Calculated properties

Compound; Symmetry; Method; Result
AlCa₂Ge₄Zn₃; P4̄m2; DFT-r2SCAN; "absolute value of the nuclear quadrupole coupling constant of aluminum 4.52 MHz; highest nuclear quadrupole resonance frequency of aluminum 1.36 MHz"
ordered W₀.₁Mo₀.₉; P4/mmm; DFT-r2SCAN; "mean net atomic charge of W from Bader analysis -0.10 e; mean net atomic charge of Mo from Bader analysis 0.01 e"
IO₆Sc₂; P4₂/mnm; DFT-r2SCAN; "width of the energy range where the principal components of Re ε differ in sign 0.24 eV; average interband ε₂ between 800 and 2500 nm 0.05"
IrO₆PtZn; P3̄1c; DFT-r2SCAN; electron effective mass m* 6.20 mₑ
KNpO₅Sr₂; Immm; DFT-r2SCAN; hole effective mass along b 19 mₑ
Cr₂In₂S₆Ti; C2/m; DFT-r2SCAN; valence-band separation Ev1 − Ev2 within the VBM spin channel 0.66 eV
Ga₄Sn₄Sr; P4₂/nmc; DFT-r2SCAN; density of states at the Fermi level 0.32 per eV per atom
Au₃Cu₄Ge; P4/mmm; DFT-r2SCAN; "mean Bader atomic volume of copper 11.2 Å^3; mean Bader atomic volume of gold 18.5 Å^3; mean Bader atomic volume of germanium 15.0 Å^3"